DFT results

initially bare tetragonal SrTiO3(001), SrO-ended, after replacing 5.0 O per nm² by S, in-plane supercell area: 1.21 nm2 by rev-vdW-DF2//r²SCAN+rVV10 -> change in vacuum level on surface modification, aligned to the potential in the slab interior 2.60 eV
initially bare rutile-phase GeO2(110) with O replaced by Cl (2 Cl per O) at an areal density of 3.7 O nm⁻², in-plane supercell area: 1.07 nm2 by HSE06//r²SCAN+rVV10 (remark: sensitive to the slab's thickness) -> change in vacuum level on surface modification, aligned to the potential in the slab interior -0.02 eV
initially bare anatase TiO2(001), after adsorbing 3.1 HCl per nm², 1.28 nm² cell by rev-vdW-DF2//r²SCAN+rVV10 (remark: a rebuilt layer, which a real surface needn't reach; the starting surface has a lower form) -> change in vacuum level on surface modification, aligned to the potential in the slab interior 0.94 eV
Al2O3 (amorphous, initially bare) after 2-for-1 substitution of Cl for O at 5.4 O sites per square nanometer, in-plane supercell area: 1.11 nm2 by r²SCAN+rVV10 (remark: a rebuilt layer, which a real surface needn't reach; one patch of a glass that a learned potential made) -> change in vacuum level on surface modification, aligned to the potential in the slab interior 1.57 eV
fluorinated MgO(111), 13.1/nm² bridging F, 6.6/nm² adsorbed HF, in-plane supercell area: 0.92 nm2 by HSE06//r²SCAN+rVV10 (remark: a rebuilt layer, which a real surface needn't reach) -> change in vacuum level on surface modification, aligned to the potential in the slab interior -0.40 eV
initially bare InP(110), after adsorbing 4.1 Br per nm², 1.47 nm² cell by rev-vdW-DF2//r²SCAN+rVV10 (remark: a rebuilt layer, which a real surface needn't reach; r2SCAN+rVV10 missed its lab check on level shifts) -> change in vacuum level on surface modification, aligned to the potential in the slab interior 0.97 eV
F-substituted H/4H-SiC(000-1) (one H atop each outermost C, 9.2 H per nm² replaced), in-plane supercell area: 0.98 nm2 by r²SCAN+rVV10 (remark: a rebuilt layer, which a real surface needn't reach; on the hexagonally stacked one of this polytype's two terraces; this coverage is unstable against its neighbours, or a lower structure was missed; this method missed its lab check on level shifts) -> change in vacuum level on surface modification, aligned to the potential in the slab interior 3.72 eV
Si0.5Ge0.5(100) p(2×2) buckled-dimer surface with 8.2 Cl atoms nm⁻² adsorbed on the initially clean surface, in-plane supercell area: 1.23 nm2 by HSE06//r²SCAN+rVV10 (remark: a rebuilt layer, which a real surface needn't reach; one random arrangement of the alloy; r2SCAN+rVV10 missed its lab check on level shifts) -> change in vacuum level on surface modification, aligned to the potential in the slab interior 0.54 eV
GaN(10-10), with one NH2 on each top Ga and one H on each top N, after replacing 1.0 NH2 per nm² by F, 0.99 nm² cell by RPBE//r²SCAN+rVV10 -> change in vacuum level on surface modification, aligned to the potential in the slab interior 0.29 eV
(10-10)-oriented wurtzite ZnO with H adsorbed on its bare surface to an areal density of 11.9 nm⁻², in-plane supercell area: 1.34 nm2 by HSE06//r²SCAN+rVV10 (remark: a rebuilt layer, which a real surface needn't reach) -> change in vacuum level on surface modification, aligned to the potential in the slab interior -1.07 eV
hydroxylated bixbyite Y2O3(111), with 3.1 bridging OH per nm², after replacing 2.1 OH per nm² by Br, 1.94 nm² cell by HSE06//r²SCAN+rVV10 -> change in vacuum level on surface modification, aligned to the potential in the slab interior 1.45 eV
H-terminated Ge(111) (one H per top Ge) with 2.4 O per nm² adsorbed, in-plane supercell area: 1.25 nm2 by rev-vdW-DF2//r²SCAN+rVV10 (remark: r2SCAN+rVV10 missed its lab check on level shifts) -> change in vacuum level on surface modification, aligned to the potential in the slab interior 0.19 eV